{"formula": "Y2Pt6Al(0 0 1)", "sg": "#12", "case": "6.0 Å thin film", "xc": "r2SCAN+SOC", "electron work function [eV]": 4.59}
{"formula": "Pd4Ag5", "sg": "I4/mmm", "case": "(001) surface, 4.0 Å film", "xc": "HSE12s", "remark": "doubtful: the k-mesh, or the interpolation on it, may be too coarse", "electron work function [eV]": 4.47}
{"formula": "ordered Sr0.5Ca0.5Ag(1 1 0)", "sg": "#123", "case": "10.6 Å thin film", "xc": "r²SCAN", "electron work function [eV]": 2.63}
{"formula": "TaMoS3Se", "sg": "Cm", "case": "sheet, 2 layers", "xc": "HSE06+D3(BJ)", "remark": "doubtful", "electron work function [eV]": 6.01}